First-principles data

At the r2SCAN+rVV10 level, the (010) surface of Zn3BeS4 (Pmn21) shows a surface energy γ of 0.7 J/m2. According to r2SCAN+rVV10, a (100) slab of orthorhombic ordered Hg₀.₂₅Cd₀.₇₅Te₀.₅Se₀.₅ (Pmn2₁, No. 31) has a surface energy γ of 0.3 J/m2. At the r²SCAN level, a (001) slab of monoclinic CuNi₄₀IrTe₃₂ (Pm, No. 6) shows a surface energy γ of 0.2 J/m2. According to r2SCAN+rVV10, a (100) slab of orthorhombic BaY₂Te₄ (Pnma, No. 62) has a surface energy γ of 0.5 J/m2. According to r²SCAN, a (01-12) slab of trigonal Au₂AlO₂ (P-3m1, No. 164) has a surface energy γ of 1.1 J/m2. At the r2SCAN+rVV10 level, a (301) slab of monoclinic MoZn₃In₈Sn₄Sb₁₅Se (Cm, No. 8) shows a surface energy γ of 0.6 J/m2. At the r²SCAN level, a (001) slab of triclinic SrCaYBiO₆ (P-1, No. 2) shows a surface energy γ of 1.1 J/m2. According to r²SCAN, a (112) slab of monoclinic Ba₃Sr₆Mg₆Cu₆As₄P₈ (C2/m, No. 12) has a surface energy γ of 0.8 J/m2. According to r²SCAN, the (331) surface of In3AlP4 (P-43m) (remark: may be polar) has a surface energy γ of 1.0 J/m2. According to r²SCAN, the (01-12) surface of LiCuAl2O4 (P-3m1) has a surface energy γ of 1.1 J/m2. At the r2SCAN+rVV10 level, the (01-12) surface of LuScSb2 (P-3m1) shows a surface energy γ of 1.2 J/m2. According to r2SCAN+rVV10, a (203) slab of triclinic Zn₄InAsSe₄ (P1, No. 1) has a surface energy γ of 0.6 J/m2.